Computed values

Calculations on a 2D sheet of Bi3SbSe2Te4 with PBEsol (remark: doubtful) yield an electron affinity (EA) of 4.82 eV.
Calculations on a sheet of WMoSe4 (-2% biaxial strain in its plane) with PW91 yield an electron affinity (EA) of 3.72 eV.
With r²SCAN, we obtain for a sheet of Hf2PtSnS8 an electron affinity (EA) of 5.33 eV.
Calculations on a 2D sheet of ordered Ge0.5Sn0.5Se2 with r²SCAN yield an electron affinity (EA) of 5.64 eV.
Calculations on a sheet of Hf2Se3S (+1.6% uniaxial strain along a shortest lattice vector) with PBE0@PBE yield an electron affinity (EA) of 4.38 eV.
Calculations on a 2D sheet of ordered Ga0.5Al0.5Te (-0.8% biaxial strain in its plane) with PBEsol (remark: doubtful) yield an electron affinity (EA) of 3.67 eV.
Calculations on a 2D sheet of GaN (gallium(III) nitride) with PBE yield an electron affinity (EA) of 3.14 eV.
With PBEsol, we obtain for a sheet of PbO (+1.5% uniaxial strain in its plane, at right angles to a shortest lattice vector) an electron affinity (EA) of 2.05 eV.
Calculations on a 2D sheet of InS (indium monosulfide) (+1.6% uniaxial strain in its plane, at right angles to a shortest lattice vector) with PBEsol yield an electron affinity (EA) of 4.55 eV.
Calculations on a 2D sheet of MoSe2 (molybdenum diselenide) with HSE06@PBE yield an electron affinity (EA) of 3.47 eV.
Calculations on a 2D sheet of GeBi2Se4 with r²SCAN (remark: doubtful) yield an electron affinity (EA) of 5.73 eV.
With HSE03, we obtain for a 2D sheet of ScBCO (on the lattice of InBCO) (remark: doubtful) an electron affinity (EA) of 3.84 eV.
With PBE, we obtain for a 2D sheet of MoS3 (molybdenum trisulphide) an electron affinity (EA) of 5.09 eV.
Calculations on a 2D sheet of ZrSn2S6 with optB86b-vdW yield an electron affinity (EA) of 5.75 eV.
Calculations on a sheet of WMoTe4 with PBEsol yield an electron affinity (EA) of 3.67 eV.
With PBEsol, we obtain for a 2D sheet of ZrPtSe4 an electron affinity (EA) of 4.91 eV.